Computed values

Compound; System; Theory; Al-N distance in the transition state (breaking bond) [Å]; Magnitude of the transition state's imaginary frequency (rigid slab) [cm-1]; Net Bader charge on the adsorbate in the transition state [e]; Zero-point correction to the forward barrier [eV]
the reaction Al(iPr-amd)Cl2* → AlCl2* + iPr-amd* on Al/Cu-terminated θ-CuAl2(101); iPr-amd: N,N'-diisopropylacetamidinate; rev-vdW-DF2; 3.06; 67; -0.49; -0.02